Computed values

Q: What does PET-OMat-S (machine-learned potential) give for ScTi2BiO6 (space group I4mm)?
A: The volume per atom is 15 A^3/atom.

Task: estimate the DFT-HSE06 result for Cs2SrTe2 (space group Ibam).
Answer: average electron effective mass 0.30 m0

Task: estimate the r²SCANh result for Ca2BiNbO6 (space group C2/m).
Answer: theoretical lowest direct bandgap 3.070 eV

Q: What does DFT-r2SCAN give for NbSi5CGe5 (space group P3m1)?
A: The ΔEf is 0.4 eV/atom.

Q: What does SevenNet-l3i5 (machine-learned potential) give for In4SiC4 (space group P63mc)?
A: The minimum optical phonon frequency ω_min at the Γ point (imaginary modes negative) is 32.97 1/cm.

Q: What does DFT-HSE06 give for FePd4Ni4 (space group C2/m) (biaxial ε∥ = +2%, (100) plane) (remark: doubtful: the cells may be in different spin or electronic states, so their differences needn't come from the stated change)?
A: The magnetic moment is 0.9 μB per atom.

Task: estimate the PET-OMat-S+D3(BJ) (machine-learned potential) result for C2H12F6N6Ti (space group C2/m) (under an applied pressure of 8 GPa).
Answer: volume per atom 7 A^3/atom

Q: What does DFT-PBEsol give for BeP2 (space group P21/c) (under an applied pressure of 5 GPa)?
A: The theoretical band gap Eg is 0.8 eV.